DFT results

We ran rev-vdW-DF2 on the band of the C-H stretch of CH3 bonded to N (mixed with the antisymmetric C-H stretch of CH3 bonded to N; the higher in wavenumber of 2 such; one mode per cell) at the reacting site after the step HfCp(NMe2)3 → Hf(C5H5)(NMe2)2* + NMe2* on clean p(2×2)-reconstructed Si(100) surface with asymmetric dimers (simulation cell of 1.2 nm²) (remark: the product may have lower forms) and found that its harmonic wavenumber is 2898 cm⁻¹.

When the band of the torsion of OH bonded to Hf (mixed with the Hf-O stretch of OH bonded to Hf; one mode per cell) at the reacting site before the step O-H* + GaEt3 → O-GaEt2* + C2H6 on HfO2(-111) (monoclinic, hydroxylated, terminal OH 2.3/nm², bridging OH 2.3/nm²) (simulation cell of 1.3 nm²) is calculated with PBEsol (remark: such values missed their lab check in r2SCAN+rVV10), the harmonic wavenumber is 537 cm⁻¹.

When a C-for-O substitution paired with an Y-for-Zr substitution (C_O–Y_Zr) in baddeleyite (O2Zr) (charge +3, at a 3-fold site of O, C1 symmetry, local vibrational mode: the 3rd highest of 3) is calculated with PBEsol at r2SCAN's lattice (remark: its lab check passed, but had no case like this), the harmonic wavenumber is 830 cm⁻¹.

We ran r2SCAN+rVV10 on a gain peak (mostly the O-H stretch of weakly hydrogen-bonded OH bonded to Si) in the infrared difference spectrum (after less before, reacting groups only, field normal to the surface, 20 cm-1 line width) of the step O-H* + HfCl4 → O-HfCl3* + HCl on 4H-SiC(0001), with one OH on each top Si atom (1.0 nm² cell) (remark: an idealized termination; the product may have lower forms) and found that its harmonic wavenumber is 3673 cm⁻¹.

When an Al-for-Ga substitution paired with the N self-interstitial (Al_Ga–N_i) in GaN (charge 0, C1 symmetry, local vibrational mode: the 3rd highest of 6, in a phonon gap) is calculated with r2SCAN (remark: its lab check passed, but had no case like this), the harmonic wavenumber is 472 cm⁻¹, the harmonic LVM frequency (defect nitrogen as ¹⁵N instead of ¹⁴N) is 469 cm⁻¹ and the harmonic wavenumber ν̃ with one nitrogen-14 atom 1.37 Å from the defect's nitrogen replaced by nitrogen-15 is 468 cm⁻¹.

We ran r2SCAN+rVV10 on the band of the skeletal bend at CH bonded to two C and Pt (mixed with the rock of CH2 bonded to C and Ru; antisymmetric Pt-C stretch of CH3 bonded to Pt; one mode per cell) at the reacting site after the step Pt(MeCp)Me3 → C9H15Pt* + H* (Pt(MeCp)Me3 dissociates at a C-H bond of the ring's methyl) on Ru(0001), with a quarter layer of O in hcp hollows (2×2) (1.0 nm² cell) (remark: such values missed their lab check in r2SCAN+rVV10; the product may have lower forms) and found that its harmonic wavenumber is 578 cm⁻¹.

When the band of the bend of OH bonded to two Zn (the 3rd highest in wavenumber of 3 such; one mode per cell) at the reacting site before the step O-MoO2Cl* + H2O → O-MoO2(OH)* + HCl (earlier: MoO2Cl2 binds at O-H and loses Cl as HCl) on amorphous InGaZnO4 with 6.9 OH per nm² (1.2 nm² cell) is calculated with r2SCAN+rVV10 (remark: such values missed their lab check in r2SCAN+rVV10; one small patch, and a learned potential made the glass), the harmonic wavenumber is 661 cm⁻¹ and the ω_harm (D in place of H) is 494 cm⁻¹.

When an interstitial H atom (H_i) in TeZn (charge -1, C2v symmetry, local vibrational mode: the 3rd highest of 4, a bend or wag of H across its bonds to Zn and Zn) is calculated with r2SCAN, the harmonic wavenumber is 679 cm⁻¹, the harmonic vibrational frequency (64-site supercell, single k-point) is 690 cm⁻¹ and the harmonic frequency with the defect's H replaced by D is 482 cm⁻¹.

When the band of the Ge-Cl stretch of Cl bonded to Ge (8 modes per cell) on Cl/Ge(100)-(2×1) at 1 ML coverage (one Cl on each dimerized Ge) (simulation cell of 1.3 nm²) is calculated with PBEsol, the intensity-weighted average harmonic wavenumber is 407 cm⁻¹.

When the band of the Ir-H stretch of IrH bonded to 9 Ir (one mode per cell) at the reacting site before the step Et* + H* → C2H6 (earlier: C2H6 dissociates at a bond to H) on pristine Ir(111) slab (simulation cell of 1.0 nm²) is calculated with PBEsol (remark: such values missed their lab check in r2SCAN+rVV10), the harmonic wavenumber is 2175 cm⁻¹.

When a La-for-Ca substitution paired with an O-for-F substitution (La_Ca–O_F) in fluorite CaF2 (charge 0, C3v symmetry, local vibrational mode: the only one, mainly a stretch of La-O) is calculated with PBEsol at r2SCAN's lattice, the harmonic wavenumber is 536 cm⁻¹.

When the band of the bend of OH bonded to Si (the highest in wavenumber of 3 such; one mode per cell) at the reacting site before the step Hf-O-H* + TiCl4 → Hf-O-TiCl3* + HCl (earlier: HfCl4 binds at O-H and loses Cl as HCl, then H2O replaces the grafted group's Cl with OH, releasing HCl (three times)) on α-cristobalite SiO2(101) slab bearing 4.9 single silanols (≡Si-OH) per square nanometer of surface (simulation cell of 1.6 nm²) is calculated with rev-vdW-DF2 (remark: such values missed their lab check in r2SCAN+rVV10), the harmonic wavenumber is 1074 cm⁻¹.

When a Si-for-In substitution paired with a Ti-for-In substitution (Si_In–Ti_In) in bixbyite In2O3 (charge +2, C1 symmetry, local vibrational mode: the 2nd highest of 5 found about its light atoms, mainly a stretch of O-Si) is calculated with PBEsol at r2SCAN's lattice (remark: its lab check passed, but had no case like this), the harmonic wavenumber is 727 cm⁻¹.

When a S-for-As substitution paired with a missing In atom (S_As–V_In) in CuAu-type In0.5Ga0.5As (In and Ga in alternate (001) planes (the real alloy is mostly random), charge -2, Cs symmetry, local vibrational mode: the only one) is calculated with r2SCAN (remark: may lie within the host's longitudinal optical band), the harmonic wavenumber is 276 cm⁻¹, the harmonic vibrational frequency (64-site supercell, single k-point) is 281 cm⁻¹ and the harmonic frequency with ³⁴S substituted for the defect's ³²S is 271 cm⁻¹.

When the band of the O-H stretch of hydrogen-bonded OH bonded to three Mg (the lower in wavenumber of 2 such; one mode per cell) at the reacting site after the step O-H* + Hf(NMe2)4 → O-Hf(NMe2)3* + HNMe2 on MgO(111) bearing 13.1 bridging OH per nm² (simulation cell of 0.9 nm²) is calculated with r2SCAN+rVV10 (remark: such values missed their lab check in r2SCAN+rVV10; the product may have lower forms), the harmonic wavenumber is 3447 cm⁻¹ and the ω_harm (D in place of H) is 2514 cm⁻¹.

When the band of the C-C stretch of CH bonded to two C and Hf (the lower in wavenumber of 2 such; one mode per cell) at the reacting site after the step N-H* + HfCp(NMe2)3 → N-Hf(C5H5)(NMe2)2* + HNMe2 on β-Si3N4(0001) with surface densities of 6.0 nm⁻² for NH2 and 6.0 nm⁻² for NH (simulation cell of 1.5 nm²) is calculated with r2SCAN+rVV10 (remark: such values missed their lab check in r2SCAN+rVV10; the product may have lower forms), the harmonic wavenumber is 1152 cm⁻¹ and the ω_harm (D in place of H) is 1093 cm⁻¹.

When a vacancy of P next to interstitial H in zinc-blende GaP (space group F-43m) (charge +2, C3v symmetry, local vibrational mode: the highest of 2, mainly a stretch of Ga-H) is calculated with HSE06 at r2SCAN's lattice, the harmonic vibrational frequency (64-site supercell, single k-point) is 1528 cm⁻¹.

When the band of the rock of CH3 bonded to N (the 2nd highest in wavenumber of 3 such; 2 modes per cell) at the reacting site after the step SiMe3(NMe2) → SiMe3* + NMe2* on bare Ag(111) (1.2 nm² cell) is calculated with rev-vdW-DF2 (remark: such values missed their lab check in r2SCAN+rVV10; the product may have lower forms), the intensity-weighted average harmonic wavenumber is 1070 cm⁻¹.

When a Zr-for-Y substitution paired with the O self-interstitial (Zr_Y–O_i) in bixbyite O3Y2 (charge -1, C1 symmetry, local vibrational mode: the highest of 3, mainly a stretch of Zr-O) is calculated with HSE06 at r2SCAN's lattice (remark: its lab check passed, but had no case like this), the harmonic wavenumber is 682 cm⁻¹.

When the band of the symmetric N-H stretch of NH2 bonded to N and Rh (one mode per cell) at the reacting site after the step N2H4 → NHNH2* + H* (N2H4 dissociates at a bond to H) on bare Rh(111) (1.0 nm² cell) is calculated with PBEsol (remark: such values missed their lab check in r2SCAN+rVV10; the product may have lower forms), the harmonic wavenumber is 3268 cm⁻¹.

We ran r2SCAN on a P-for-Si substitution paired with a P-for-Si substitution (P_Si–P_Si) in zircon-type HfO4Si (charge 0, C1 symmetry, local vibrational mode: the only one) (remark: its lab check passed, but had no case like this; the structure may be metastable in r2SCAN; may lie within the host's longitudinal optical band) and found that its harmonic wavenumber is 1144 cm⁻¹ and its harmonic vibrational frequency with ¹⁸O substituted for ¹⁶O at an O site 1.53 Å from the defect P atom is 1135 cm⁻¹.

We ran r2SCAN+rVV10 on the band of the rock of CH2 bonded to C and Zn (one mode per cell) at the reacting site after the step ZnEt2 → ZnEt* + Et* on pristine Mo(110) slab (simulation cell of 1.1 nm²) (remark: such values missed their lab check in r2SCAN+rVV10; the product may have lower forms) and found that its harmonic wavenumber is 581 cm⁻¹ and its ω_harm (D in place of H) is 438 cm⁻¹.

We ran r2SCAN+rVV10 on the band of the C-H stretch of CH bonded to two C and W (the 2nd highest in wavenumber of 3 such; one mode per cell) at the reacting site after the step aniline → NHPh* + H* (aniline dissociates at a bond to H) on pristine W(110) slab (simulation cell of 1.1 nm²) (remark: such values missed their lab check in r2SCAN+rVV10; the product may have lower forms) and found that its harmonic wavenumber is 3112 cm⁻¹, its fundamental frequency in the Morse oscillator model is 2976 cm⁻¹ and its ω_harm (D in place of H) is 2296 cm⁻¹.

When C on As's site next to O on As's site in zinc-blende AlAs (space group F-43m) (charge 0, Cs symmetry, local vibrational mode: the 8th highest of 12 found about its light atoms, in a phonon gap) is calculated with r2SCAN (remark: its lab check passed, but had no case like this; further local modes may be missing), the harmonic wavenumber is 263 cm⁻¹ and the harmonic LVM frequency (defect carbon as ¹³C instead of ¹²C) is 262 cm⁻¹.

When the band of the bend of OH bonded to two Al (the 3rd highest in wavenumber of 3 such; one mode per cell) at the reacting site after the step O-SiMe3* + Al2Me6 → O-Al2Me5* + SiMe4 (earlier: SiMe3(NMe2) binds at O-H and loses NMe2 as HNMe2) on OH-terminated α-Al2O3(0001) with 15.3 bridging OH nm⁻² (simulation cell of 1.4 nm²) is calculated with PBEsol (remark: such values missed their lab check in r2SCAN+rVV10; the product may have lower forms; less sure, as it couples to atoms that were held), the harmonic wavenumber is 780 cm⁻¹.

We ran PBEsol on the band of the symmetric Si-B stretch of BH2 bonded to two Si (one mode per cell) at the reacting site after the step B2H6(g) → BH3* + BH3(g) (at the two atoms of one dimer (bare Si and bare Si)) on otherwise H-covered Si0.25Ge0.75(001)-2×1 (2.5 nm² cell) (remark: the product may have lower forms) and found that its harmonic wavenumber is 584 cm⁻¹.